According to r²SCAN0+SOC, MgZnSn2P3Sb [P1] has an E_mix (ref. Zn2Sn2P3Sb and Mg2Sn2P3Sb, both C2) of 7.719 meV atom⁻¹.